crystal  space group  case  theory  remark  result
Ti3Ru4  I4/mmm  on the lattice of Ti3Cu4  PBEsol+SOC  -  average DOS within approximately ±0.2 eV of the Fermi level 0.972 states/eV per atom
trigonal lanthanum gold cadmium arsenide LaAuCdAs2  P3m1  -  HSE06  doubtful  calculated minimum direct energy gap 0.606 eV
scheelite-type LuVO4  I4_1/a  uniaxial ε_[100] = +2.4%, ε_⊥ = 0  r²SCAN  -  electron effective mass 2.26 m_0
trigonal barium titanium vanadium oxide BaTiV2O8  P-3m1  -  WC  -  K_0 84 GPa